## Cs2CeAg2Te4 in C2/m
r²SCAN with spin–orbit coupling results
valence-band spin splitting: 0.00 meV
spin-splitting parameter α of the valence band: 0.00 eV Å
conduction band spin-splitting energy: 0.00 meV
conduction-band spin-splitting coefficient α: 0.00 eV Å

## BaSrCa2Pt in P4/mmm
r2SCAN results
wavelength of the dip in reflectivity: 530 nm
reflectance at the dip: 42 %

## NiCuZn4 in C2/m
r2SCAN results
C_abs/V of a small sphere in water (400–700 nm): 17 μm²/μm³
C_abs/V of a small sphere in water (700–1350 nm): 3.8 μm²/μm³

## Eu2GeS4 in P21/m
r2SCAN results
volumetric mass density: 4.91 g cm⁻³
experiment: density = 4.8 g/cm³ (Sr2GeS4 type, X-ray density)